At the HSE06 hybrid DFT level, the C_O defect in monoclinic barium trimolybdate [P2₁/c, no. 14] (site 4e at 0.37 0.12 0.11) shows an ε(+4/+3) − E_v of 2.79 eV and an E_c − ε(+4/+3) of 0.97 eV.